* the reaction CpH* → (Cp)* + H* on Mo(111): RPBE//rev-vdW-DF2 (remark: not checked against measurements) reaction energy for separately adsorbed reactants and products -0.80 eV
* gaseous CuCp(N2)⁻, doublet, anion of: (cyclopentadienyl)(dinitrogen)copper: ωB97X-D3(BJ) (remark: the ion is at best metastable) charge on the Cu atom from Hirshfeld population analysis (HPA) 0.33 e, sum of Hirshfeld atomic charges over the C5H5 ligand -0.70 e, Hirshfeld charge on the dinitrogen ligand -0.63 e, Hirshfeld ρs(Cu) 0.11, total Hirshfeld spin population of the C5H5 fragment 0.03, Hirshfeld spin population on the dinitrogen ligand 0.86
* pristine bixbyite-type In₂O₃(111), Cl atom (in Cl3Hf; bonded to Hf; Cl-Hf 2.32 Å) of the adsorbed product of the step HfCl4 → HfCl3* + Cl*, adsorbate coverage of 0.56 per nm²: HSE06 ΔSCF on r2SCAN+rVV10 geometries (remark: not checked against measurements; the product may have lower forms) chemical shift ΔEb of the chlorine 2p3/2 binding energy relative to chlorine bonded to hafnium in HfCl₄ vapour -2.48 eV
* amorphous HfO₂ surface bearing 6.7 OH groups per nm², reaction O-H* + HfCp2Me2 → O-Hf(C5H5)Me2* + CpH (HfCp2Me2 = bis(cyclopentadienyl)dimethylhafnium) at a full inhibitor layer of aniline (bound by aniline + OH* → C6H6N* + H2O; 4.2 per nm²), less one molecule per cell,, A = 1.19 nm², P = 10 Pa: transition-state theory on optB88-vdW//r2SCAN+rVV10 (remark: not checked against measurements; a surface atom is drawn up, over an unknown barrier; an unconfirmed saddle; one patch of a glass that a learned potential made; with estimated vibrations) log10 of the surface reaction rate constant relative to the adsorbed state, k in s⁻¹, T = 250 °C -12.4
* the gas-phase dissociation InBr3(CO) → InBr2(CO) + Br: CCSD(T)//ωB97X-D3(BJ) (remark: not checked against measurements) bond dissociation energy (BDE) at 0 K 3.29 eV
* the reactant complex of the gas-phase reaction HfCpCl3 + cyclo[OSiH2OSiH2] → Hf(OSiH2OSiH2Cl)CpCl2, singlet; second reactant: a molecular model of a siloxane ring of two Si; surface modeled: silica: ωB97X-D3(BJ) distance between the Si and Cl atoms that become bonded in the reaction 2.96 Å, Si-Cl Mayer bond order (bond formed by the reaction) 0.18
* the gas-phase protolysis NbF5 + HCOOH → Nb(HCOO)F4 + HF: PW6B95-D3(BJ)//ωB97X-D3(BJ) (remark: the same calculation in ωB97M-V missed its lab check on transition metals' reaction enthalpies) heat of reaction ΔH at 298 K 10.7 kJ/mol
* CaSi2 (space group R-3m), randomly placed Ca atoms on Si sites, 6.1 per 100 lattice sites, or 9% of the Si sites: PBEsol (remark: the lattice partly rebuilt itself on relaxing; a cell changed shape, which a film might not allow) typical spacing from one calcium atom to the closest other calcium atom 3.44 Å, typical shortest Ca–Si distance for each Ca atom 2.91 Å, typical spacing from one silicon atom to the closest other silicon atom 2.38 Å
* Hf₀.₅Zr₀.₅O₂ (polar orthorhombic Pca2₁) doped with Ga on 6.25% of the cation sublattice and charge-balanced by vacancies on 1.56% of O sites, film orientation (111), +1% biaxial strain, Hf₁₅Zr₁₅Ga₂O₆₃ simulation cell, one quasi-random structure: PBEsol (remark: not checked against measurements) εr^S (static, mean) 25.9, through-thickness static dielectric constant at fixed strain 26.2, average high-frequency dielectric constant ε∞ 5.26, κ along the long axis a (static, fixed strain) 21.7, clamped static relative permittivity along b 27.7, clamped static relative permittivity along the polar axis c 28.4
* alpha-quartz silicon dioxide (space group P3₂21, #154), Beᵢ diffusion, path: the lowest for long-range travel along one line, charge +2: HSE06 (remark: not checked against measurements) ΔP_min, lowest principal value of the transition-state elastic dipole tensor less the orientational average of the ground-state one (P > 0 for expansion) -3.4 eV, middle principal value of the elastic dipole difference between the transition state and the orientational average of the ground state, positive for expansion -0.8 eV, largest principal value of the saddle-point elastic dipole tensor relative to the orientationally averaged ground-state dipole tensor (positive for lattice expansion) 0.6 eV
* clean Ru(0001) compared with amorphous Al₂O₃ with an OH density of 7.2 nm⁻², initial uptake of isopropoxodimethylaluminium after the inhibitor acetic acid (100 Pa; a full layer wherever it stays), 10 Pa precursor partial pressure: transition-state theory on r2SCAN+rVV10 (no better than guessing on published processes) (remark: this method missed its lab check on sticking probabilities; first steps on ideal surfaces, not a film's selectivity; one patch of a glass that a learned potential made; the limits are for a further step that takes 1 s or no time; the slab has a lower form; this approach missed its lab check on selectivity; uptake on Al2O3 may be too low; uptake on Ru(0001) may be too low) lower bound on log10(r_uptake on Ru(0001) / r_uptake on Al₂O₃) at 350 °C 3.8, maximum log10 ratio of uptake rates, Ru(0001) over Al₂O₃, at 350 °C (upper bound) 4.9
* the gas-phase dissociation TiF4(OH2)⁺ (in loosely held pieces) → TiF3(OH2)⁺ + F: ωB97M-V//ωB97X-D3(BJ) (remark: not checked against measurements; DFT may falsely share the charge between the ion's pieces) dissociation energy (T = 0 K) 1.13 eV
* (111)-oriented TiN with O on every N site of the next growth layer and H attached to one of every three such O atoms, C atom (in C4HF5, which has no bond to the surface; bonded to H and 2 C) of reacted hexafluorobutadiene (split into C4HF5 (with H from the slab, with no bond to the surface) and HF (with H from the slab, with no bond to the surface)), adsorbate coverage of 1.08 per nm²: RPBE ΔSCF on r2SCAN+rVV10 geometries (remark: its lab check passed, but had no case like this; an idealized termination; other products may be lower; a charge-transfer final state, so the main line may lie higher) C 1s core-electron binding energy (CEBE) from EF on a scale anchored to one measured line 284.89 eV
* surface reaction Me-amd(ads) + NH₃(ads) → HMe-amd(ads) + NH₂(ads) on Rh(111), HMe-amd: N,N'-dimethylacetamidine, Me-amd: N,N'-dimethylacetamidinate: optB88-vdW//rev-vdW-DF2 (remark: the same calculation in rev-vdW-DF2 missed its lab check) ΔE‡ from the separately adsorbed reactants 0.74 eV
* wurtzite AlN with 8.33% Ca and 8.33% Si on the cation sublattice, film orientation (0001), +2% biaxial strain, Al₄₀Ca₄Si₄N₄₈ simulation cell, one quasi-random structure: r2SCAN+rVV10 (remark: not checked against measurements) piezoelectrically stiffened longitudinal sound velocity along the c axis 10.12 km s⁻¹
* bilayer of MoSSe (S-Mo-Se from the bottom) sliding from AbA BcB to AbA CaC stacking, stacking notation starts at the bottom, capitals mark anions: LDA (remark: not checked against measurements; the LDA lacks long-range dispersion) interlayer binding energy (in AbA BcB stacking) 13.70 meV/Å²
* the gas-phase dissociation SiMeBr2 → SiMeBr + Br: B2GP-PLYP-D3(BJ)//ωB97X-D3(BJ) (remark: not checked against measurements) bond dissociation energy (BDE) at 0 K 2.70 eV
* Al3Sc (space group Pm-3m), Mn on Al's site at the antiphase boundary on (111), with a shift of 1/2[1-10]: r²SCAN local magnetic moment on Mn in the site adjacent to the fault plane 3.71 Bohr magnetons, magnetic moment of Mn far from the fault 3.70 Bohr magnetons
* amorphous HfAl2O5, reaction Al-O + H2O → Al-OH + H-O of one molecule with one Al-O bond, at one 1.77 Å bond picked as typical, with the attacked Al bonded to 4 O, and the leaving O to 2 Al and 1 Hf at angles of 113° and 142° to the bond, in the product: r2SCAN+rVV10 (remark: a learned potential made the glass; other bonds change too; the attacked bond doesn't fully break) Bader atomic charge Q of the attacked aluminum centre 2.50 e, net Bader charge on the departing O -1.52 e, q_Bader(O of the molecule) -1.50 e, atoms-in-molecules (AIM) net charge of the transferred hydrogen 0.66 e
* amorphous InGaZnO₄ with a low mass density of 5.53 g cm⁻³, Zn atom (bonded to 4 O; 2.53 Å from the defect) at interstitial H (charge -1; as a hydroxyl; nearest metals Ga at 2.4 Å, Ga at 2.5 Å, Zn at 2.5 Å, Zn at 2.7 Å and In at 2.9 Å): r²SCAN (remark: such values missed their lab check; a learned potential made the glass; metals trap two of the electrons, and in HSE06 such forms are almost never as stable as charge +1; includes a lasting rearrangement of the glass) ⁶⁷Zn NMR quadrupolar coupling parameter C_Q 17.3 MHz, EFG asymmetry parameter η 0.67
* clean W(110) compared with amorphous SiO₂ with an OH density of 4.1 nm⁻², initial uptake of bis(cyclopentadienyl)ruthenium with no inhibitor, 10 Pa precursor partial pressure: transition-state theory on r2SCAN+rVV10 (no better than guessing on published processes) (remark: this method missed its lab check on sticking probabilities; first steps on ideal surfaces, not a film's selectivity; one patch of a glass that a learned potential made; the slab has a lower form; this approach missed its lab check on selectivity; uptake on W(110) may be too high) log10[uptake rate on W(110) / uptake rate on SiO₂] at 150 °C 18.2, log10[uptake rate on W(110) / uptake rate on SiO₂] at 250 °C 14.6, log10[uptake rate on W(110) / uptake rate on SiO₂] at 350 °C 12.2
* tetragonal germania, Al_Ge, charge 0, spin 1/2, about Cs symmetry, nucleus: Al with 6 O at 1.83 to 1.97 Å, part of the defect, 1.97 Å from the atom with the most spin: HSE06 (remark: the isotropic part lacks core polarization) smallest-magnitude principal value of the ²⁷Al hyperfine tensor -12.3 MHz, principal ²⁷Al hyperfine coupling of second-largest magnitude -15.1 MHz, ²⁷Al principal hyperfine constant Aii (largest in magnitude) -15.2 MHz
* splitting of a free PtCl₄ molecule into neutral PtCl₃ and Cl fragments: B2GP-PLYP-D3(BJ)//ωB97X-D3(BJ) (remark: not checked against measurements) bond dissociation energy (BDE) at 0 K 1.94 eV
* Al₂O₃/SiO₂ gate stack on Si(001), Si atom (bonded to 4 O at 1.58 to 1.63 Å; 2.1 Å into the amorphous SiO2 from the SiO2/Al2O3 interface nearest the channel's upper face) in a stack: PBEsol ΔSCF on HSE06 geometries (remark: atoms' shifts narrowly missed their lab check; one small model of the interface; the frozen core made Si's shifts 12% too large in test molecules; includes this model's interface dipole) Si 2p binding energy shift relative to the average inside the Si layer 3.46 eV, Si 2p BE shift due to initial-state effects, relative to the average BE inside the Si 1.42 eV, final-state term of ΔEB(Si 2p) relative to the mean line in the Si interior 2.04 eV